First-principles data

C₅H₆N₂S [C2/c] | HSE06 | calculated lowest direct bandgap 3.55 eV | calculated energy gap including spin-orbit interaction 3.54 eV
Sn₂ZnCdAs₄ [I-4] | GW (G₀W₀@HSE06) | calculated lowest direct bandgap 0.57 eV | Z factor at the valence band edge 0.75 | quasiparticle weight at the conduction band minimum 0.76 | calculated energy gap including spin-orbit interaction 0.48 eV | calculated lowest direct bandgap including spin-orbit interaction 0.48 eV
UPbNa₂Cl₈ [P2/m] | HSE06 | calculated lowest direct bandgap 2.81 eV
C₁₇H₁₈N₂OS [P-1] | r²SCAN+rVV10 | calculated lowest direct bandgap 2.98 eV
Ca₃PCl₃ [Pm-3m] | HSE06 | calculated lowest direct bandgap 2.75 eV | calculated energy gap including spin-orbit interaction 2.74 eV
Rb₂GeVF₆ [Fm-3m] | r²SCAN+U | calculated lowest direct bandgap 2.65 eV
C₈H₃NOS₂ [P2₁/c] | HSE06 | calculated lowest direct bandgap 3.71 eV | calculated energy gap including spin-orbit interaction 3.58 eV
Np₂InRb₃S₆ [C2/m] | HSE06 | calculated lowest direct bandgap 1.27 eV
YPbCsBr₆ [P312] | HSE06 | calculated lowest direct bandgap 4.85 eV | calculated energy gap including spin-orbit interaction 3.91 eV | calculated lowest direct bandgap including spin-orbit interaction 3.91 eV
BaMgBe2(BO3)2F2 [P-3c1] | HSE06 | calculated lowest direct bandgap 8.24 eV | calculated energy gap including spin-orbit interaction 8.23 eV
Pu₂MgK₂Se₆ [C2/m] | HSE06 | calculated lowest direct bandgap 1.33 eV
HoNd₂K₃O₆ [C2/m] | r2SCAN (remark: 4f levels left out) | calculated lowest direct bandgap 4.29 eV